First-principles data

According to r²SCAN+rVV10, EtOH adsorbed on fluorinated monoclinic ZrO2(001), with 7.5 bridging F per nm² (coverage 0.93 per nm², intact) has a shortest O-Zr bond length between adsorbate and surface of 2.27 Å, a minimum H···O distance of the O–H···O hydrogen bonds donated by the adsorbate of 1.97 Å, a largest adsorption-induced change in C-O bond length of 0.027 Å, a largest adsorption-induced change in O-H bond length of 0.020 Å and a largest adsorption-induced change in C-H bond length of -0.010 Å.
According to r²SCAN+rVV10, EtOH adsorbed on bare ZrN(100) (coverage 0.73 per nm², intact) has a shortest O-Zr bond length between adsorbate and surface of 2.40 Å, a closest H···N hydrogen-bonding contact, adsorbate O-H as donor of 2.22 Å, a largest adsorption-induced change in C-O bond length of 0.017 Å and a largest adsorption-induced change in O-H bond length of 0.016 Å.